DFT results

r²SCAN+rVV10 gives an N atom (in H3N2; bonded to H and N, and to Ga of the surface) of the adsorbed product of the step N2H4 → NHNH2* + H* (N2H4 dissociates at a bond to H) on bare GaN(10-10) (coverage 1.01 per nm²) (remark: the product may have lower forms) a r(N-H) of 1.02 Å, a N–N bond length of 1.47 Å, an adsorbate–substrate bond distance d(N–Ga) of 1.94 Å and a height relative to the topmost heavy atom of the surface before adsorption of 1.8 Å.